We ran DFT-r2SCAN on orthorhombic AuRh6Zn5 (space group Immm, No. 71) and found that its V/N is 13.8 Å^3/atom.
When cubic MgRu2Ta (space group Fm-3m, No. 225) is calculated with DFT-r2SCAN, the V/N is 15.0 Å^3/atom.
We ran DFT-r2SCAN on orthorhombic Al9Ir3Y2 (space group Cmcm, No. 63) and found that its V/N is 16.6 Å^3/atom.
When tetragonal Al2Sc5Sn (space group I4/mcm, No. 140) is calculated with DFT-r2SCAN, the V/N is 22.0 Å^3/atom.
We ran DFT-r2SCAN on cubic LiNp3O12Rb4 (space group Im-3m, No. 229) and found that its V/N is 16.0 Å^3/atom.
When monoclinic AcDyPdTe3 (space group P2_1/m, No. 11) is calculated with r2SCAN+rVV10, the V/N is 30.1 Å^3/atom.
When tetragonal InNi4Ti3 (space group P4/mmm, No. 123) is calculated with DFT-r2SCAN, the V/N is 13.8 Å^3/atom.
When monoclinic FMnO4Tc (space group C2/m, No. 12) is calculated with r2SCAN+U, the V/N is 16.2 Å^3/atom.